Simulation summary

YGe3 (No. 63) by r2SCAN meta-GGA -> spin polarisation of the current, negative for the minority spin 0.0 %, lowest plasma frequency of any direction 2.77 eV, highest plasma frequency of any direction 6.24 eV, resistivity times mean free path 16.6 10⁻¹⁶ Ω m², product of resistivity and mean free path along the best axis 12.2 10⁻¹⁶ Ω m², resistivity times mean free path, along the worst axis 41.3 10⁻¹⁶ Ω m²
L21 MgNi2Sb by r2SCAN meta-GGA -> spin polarisation of the current, negative for the minority spin 0.0 %, lowest plasma frequency of any direction 5.80 eV, highest plasma frequency of any direction 5.80 eV, resistivity times mean free path 10.1 10⁻¹⁶ Ω m², resistivity times mean free path, along the best axis 10.1 10⁻¹⁶ Ω m², resistivity times mean free path, along the worst axis 10.1 10⁻¹⁶ Ω m²
NbNi6Al (No. 194) by r2SCAN meta-GGA -> spin polarisation of the current, negative for the minority spin 0.0 %, lowest plasma frequency of any direction 2.33 eV, highest plasma frequency of any direction 2.82 eV, resistivity times mean free path 37.4 10⁻¹⁶ Ω m², resistivity times mean free path, along the best axis 26.1 10⁻¹⁶ Ω m², resistivity times mean free path, along the worst axis 47.8 10⁻¹⁶ Ω m²
Hf4Al11Si (Pmmm) by r²SCAN+rVV10 -> spin polarisation of the current, negative for the minority spin 0.0 %, root-mean-square Fermi velocity 6.29 10⁵ m/s, lowest plasma frequency of any direction 3.46 eV, resistivity times mean free path 17.4 10⁻¹⁶ Ω m², resistivity times mean free path, along the best axis 14.5 10⁻¹⁶ Ω m², resistivity times mean free path, along the worst axis 27.6 10⁻¹⁶ Ω m²